DFT results

With r2SCAN, we obtain for bismuth on the antimony site in Zn<sub>2</sub>Sn<sub>2</sub>P<sub>3</sub>Sb [C2] (1 in every 4 substituted) a substitutional energy of 0.45 eV.